Calculated properties

PET-OMAD-S (machine-learned potential) predicts that the (101̄0) surface of MgZnSe₂ (No. 186) (film 10.8 angstroms in thickness) has a γ_surf of 0.5 J m⁻².

WC gives the (010) surface of Mg2Hg2ZnTe5 (Cm) (4.5 Å film) (remark: doubtful: it includes the strain energy of another functional's geometry) a γ_surf of 0.3 J m⁻².

PBEsol predicts that the (010) surface of InGaSb₂ (No. 8) (film 11.6 angstroms in thickness) (remark: doubtful: it includes the strain energy of another functional's geometry) has a γ_surf of 0.4 J m⁻².

PBE gives the (110) surface of RuNiSi₂ (No. 123) (film 8.2 angstroms in thickness) (remark: doubtful: it includes the strain energy of another functional's geometry) a γ_surf of 0.9 J m⁻².

SevenNet-0 (machine-learned potential) gives the (11-20) surface of GaAlNP (P3m1) (8.9 Å film) a γ_surf of 0.4 J m⁻².

PET-OMAD-S (machine-learned potential) gives the (001) surface of TiNbN2 (I41/amd) (8.6 Å film) a γ_surf of 1.1 J m⁻².

PET-OMat-S (machine-learned potential) gives the (111) surface of CaF2-type CoSi₂ (film 9.3 angstroms in thickness) a γ_surf of 1.3 J m⁻².

BLYP predicts that the (010) surface of Na₂CdCl₄ (No. 55) (film 11.8 angstroms in thickness) has a γ_surf of 0.2 J m⁻².

SCAN gives the (112̄0) surface of YAlO₃ (No. 167) (film 10.6 angstroms in thickness) (remark: doubtful: it includes the strain energy of another functional's geometry) a γ_surf of 1.6 J m⁻².

r2SCAN predicts that the (100) surface of TiPtSiGe (No. 31) (film 7.3 angstroms in thickness) (remark: doubtful: it includes the strain energy of another functional's geometry) has a γ_surf of 1.6 J m⁻².

PBEsol predicts that the (010) surface of NiCu₅ (No. 12) (film 11.3 angstroms in thickness) has a γ_surf of 1.9 J m⁻².

PBEsol predicts that the (010) surface of InAlPAs (No. 6) (film 10.2 angstroms in thickness) has a γ_surf of 0.7 J m⁻².